{"compound": "In6Ga2PAs7", "space_group": "#6", "system": "Si atom occupying a Ga lattice site (next to 3 As and 1 P), substituted fraction x = 1/4", "method": "r2SCAN+rVV10", "remark": "doubtful", "substitution energy [eV]": 1.34}
{"compound": "Cd5STe4", "space_group": "#160", "method": "PET-OMat-S (machine-learned potential)", "volume [Å³ per atom]": 34.2}
{"compound": "orthorhombic ruthenium diboride(100) slab", "system": "5.7 Å slab", "method": "GGA-PBEsol", "surface energy [J/m²]": 2.88}
{"compound": "ZnScGaO4", "space_group": "#74", "method": "MACE-MPA-0+D3(BJ) (machine-learned potential)", "transverse speed of sound in a polycrystal [km/s]": 3.724, "elastic Debye temperature [K]": 552.4}
{"compound": "W3Mo2(100) slab", "space_group": "#12", "system": "10.6 Å slab", "method": "GGA-PBEsol", "mean distance to the nearest neighbour [Å]": 2.654, "distance between the film's outermost nuclei [Å]": 9.493, "shortest distance between two atoms [Å]": 2.590}
{"compound": "C15 CsBi2", "system": "neutral Bi self-interstitial, supercell of 24 atoms, under cesium-rich conditions", "method": "r²SCAN", "remark": "doubtful", "formation energy [eV]": 2.80}
{"compound": "MgCdZn2S4(010) slab", "space_group": "#8", "system": "7.8 Å slab", "method": "r²SCAN", "ionization potential [eV]": 6.49}
{"compound": "TiTaRuCo(110) slab", "space_group": "#99", "system": "8.6 Å slab", "method": "LDA", "density of states within about 0.2 eV of the Fermi level [states/eV per atom]": 0.945, "spin polarisation near the Fermi level [%]": 10.19, "largest spin moment on one atom [μB]": 0.592}
{"compound": "HfTiIr2Si4", "space_group": "Pm", "system": "neutral Hf vacancy, 32-atom cell, from the pure elements", "method": "LDA", "remark": "doubtful: it includes the strain energy of another functional's geometry", "formation energy [eV]": 1.57}
{"compound": "Bi2Sb2Se3Te3", "space_group": "#8", "method": "SevenNet-0+D3(BJ) (machine-learned potential)", "volume [Å³ per atom]": 29.8}
{"compound": "PZT 50/50", "space_group": "#99", "system": "F atom occupying an O lattice site (next to 1 Zr), substituted fraction x = 1/24", "method": "GGA-PBEsol", "remark": "doubtful", "net spin moment of the cell [μB]": 0.006, "largest spin moment on one atom [μB]": 0.012}
{"compound": "SnPtS2Se2", "space_group": "#10", "system": "neutral Pt antisite on the Se site, 24-atom cell, chemical potentials of the pure elements", "method": "rev-vdW-DF2", "formation energy [eV]": 1.17}